DFT results

| Compound | Space group | Theory | Remark | Theoretical band gap Eg [eV] |
|---|---|---|---|---|
| Mg3N5PSi | P2_1 | r2SCAN+rVV10 | - | 4.40 |
| BaMnTaO5 | P4/mmm | r2SCAN+U | - | 1.61 |
| C2Co2LaY | P-4m2 | DFT-r2SCAN | - | 0.00 |
| As2BaSn2 | P6_3/mmc | r2SCAN+rVV10 | without spin-orbit coupling | 0.00 |